Calculated properties

crystal & space group & system & theory & result \\
\hline
cesium tetragermanate (Cs$_{2}$Ge$_{4}$O$_{9}$) & P6$_{3}$/m & - & DFT (r2SCAN) & net magnetic moment μ 0.00 μB per atom \\
bismuth sulfoiodide (BiSI) & P$\bar{3}$m1 & compare: structure & LDA against the same structure relaxed again & LDA energy relative to the lower-energy structure reported for its trial 36 meV per atom \\
CuMn$_{7}$Si$_{16}$O$_{40}$ & P1 & - & r2SCAN+U & V/N 9.7 Å3/atom \\
Sr7Mg2Sb2Te6 & P-3m1 & - & r2SCAN+rVV10 & calculated band-gap energy 1.66 eV \\
Cs$_{2}$GeCl$_{4}$ & Fmm2 & (100) face & r2SCAN+rVV10 & surface energy per unit area 0.16 J m⁻² \\
Na$_{4}$P$_{2}$Se$_{6}$ & P2$_{1}$/c & - & r2SCAN+rVV10 & elastic shear modulus 8 GPa; Young's modulus 21 GPa \\
Cd2AuAlS4 & I-42m & - & DFT (r2SCAN) & calculated smallest direct band-gap energy E$_{g}$,dir 1.18 eV \\
Ti$_{2}$RuCu & P4/mmm & (101) face & DFT (r2SCAN) & surface energy per unit area 2.33 J m⁻² \\
nickel monoboride (NiB) & I4$_{1}$/amd & (114) face, spin polarization neglected & DFT (r2SCAN) & surface energy per unit area 1.87 J m⁻² \\
TiW2C3 & P63/mmc & - & DFT (r2SCAN) & ΔH$_{f}$ -0.48 eV per atom \\
C-type neodymium oxide & - & neutral missing Nd atom (v$_{\mathrm{Nd}}$), Nd-rich chemical potentials & DFT (r2SCAN) & formation energy E$_{f}$ 12.97 eV \\
Mg$_{2}$InSbN$_{4}$ & Pmn2$_{1}$ & (110) face & DFT (r2SCAN) & surface energy per unit area 1.42 J m⁻² \\
YTi$_{5}$Pt$_{5}$AuGe$_{6}$ & Pmm2 & - & DFT (PBEsol) & bulk modulus B$_{0}$ 150 GPa \\
Ti9Si12Se2S & Imm2 & - & DFT (r2SCAN) & weighted surface energy of the Wulff shape 0.60 J m⁻²; percentage area of the main crystallographic form in the equilibrium habit 73 %; particle flatness (Wulff model) 5.49; elongation of the equilibrium crystal shape 1.03; sphericity of the Wulff shape 0.59; formation energy at a particle size of 5 nm -0.644 eV per atom \\
AcGe$_{3}$ & P6$_{3}$/mmc & - & DFT (r2SCAN) & V/N 23.6 Å3/atom \\
Bi$_{2}$Ni$_{2}$O$_{7}$ & Fd$\bar{3}$m & - & DFT (r2SCAN) & bulk modulus B$_{0}$ 179 GPa \\